Computed values

compound & space group & theory & mean distance from the Ir site to its 14 nearest neighbours [Å] \\
\hline
Al$_5$Co$_2$MnPtIr & Pm & PBEsol & 2.719 \\